With SCAN, we obtain for Zr2SiGe (space group Pmc21) (1 + 1 superlattice) a density of states within about 0.4 eV of the Fermi level of 0.288 states/eV per atom.

Calculations on Ba2AgAuIn (space group Pmmm) (1 + 1 superlattice) with MS-PBEl yield a density of states within about 0.4 eV of the Fermi level of 0.607 states/eV per atom.

Calculations on CHfNbSe (space group P-6m2) with DFT-PBEsol yield a density of states within about 0.4 eV of the Fermi level of 0.364 states/eV per atom.

With DFT-HSE06, we obtain for PbPdS (space group Pca21) a density of states within about 0.4 eV of the Fermi level of 0.172 states/eV per atom.

With DFT-PBEsol, we obtain for orthorhombic PtSi (space group Pnma) a density of states within about 0.4 eV of the Fermi level of 0.239 states/eV per atom.

Calculations on CrGa2Ru2 (space group I4/mmm) with mBEEF yield a density of states within about 0.4 eV of the Fermi level of 0.486 states/eV per atom, a spin polarisation near the Fermi level of 60.31 % and a largest spin moment on one atom of 2.667 μB.

With BLYP, we obtain for ordered Hf0.5Ti0.5Nb2 (space group C2/m) (periodic 2/2 multilayer) a density of states within about 0.4 eV of the Fermi level of 1.446 states/eV per atom.

Calculations on As2HfMn2 (space group I4/mmm) with OFR2 yield a density of states within about 0.4 eV of the Fermi level of 0.808 states/eV per atom.